DFT results

compound & space group & case & functional & computed E_gap [eV] \\
\hline
Nb2MoS2Se4 & P3m1 & under uniaxial strain of +1.2% in the [11-20] direction & PBEsol+DMFT & 0.00 \\